r2SCAN+rVV10 predicts that Ga2CoSe3 (P63/mmc, #194) has a volume of 21.4 Å³/atom.
r2SCAN+rVV10 predicts that Zr2As2Te (P-3m1, #164) has a net moment of 0.00 μB/atom.
r2SCAN+rVV10 predicts that silicon monoxide (Cmcm, #63) has a volume of 13.1 Å³/atom.
r2SCAN predicts that MnBaSbSe4 (Pccm, #49) has a volume of 32.7 Å³/atom.
r2SCAN predicts that Mn2PmGe2 (I4/mmm, #139) has a density of 7.07 g/cm³, an energy above competing phases of -126 meV/atom and a states at Fermi level of 0.46 per eV per atom.
r2SCAN+rVV10 gives AlScMgS4 (P4122, #91) (spin-restricted) an energy of formation of -1.72 eV/atom.
r2SCAN+rVV10 gives the (010) surface of K4CdO3 (Imm2) an ionization energy of 2.01 eV.
r2SCAN+rVV10 predicts that SnP2S7 (P2/c, #13) has an energy of formation of -0.24 eV/atom.
the RPA on formation and cohesion (on r2SCAN's orbitals) gives Al2IrRh (P4/mmm, #123) a formation energy by the RPA of -1.05 eV per atom and a cohesive energy by the RPA of 5.89 eV per atom.
r2SCAN gives the (111) surface of CoN (F-43m) a surface energy of 1.40 J/m2.
r2SCAN+rVV10 predicts that GeAs2S5 (Pnna, #52) has a net moment of 0.00 μB/atom.
the learned potential PET-MAD, at its own relaxed structure and not DFT's predicts that NbIn2O3 (Cmcm, #63) has a volume in a learned potential, at its own relaxed structure of 19.57 Å³ per atom, a formation energy in a learned potential, at its own relaxed structures of -1.693 eV per atom and an energy above rivals in a learned potential, at its own relaxed structures of 267 meV per atom.